First-principles data

Within r²SCAN with HSE06's shift, amorphous Si0.91Mg0.09O0.424N0.99 (remark: a learned potential made the glass) is found to have a calculated Tauc gap of 4.68 eV and a refractive index at 633 nm of 1.906.

Within hybrid DFT (HSE06), amorphous 61MgO·39SiO2 (remark: a learned potential made the glass) is found to have a calculated gap with tail states of 5.24 eV.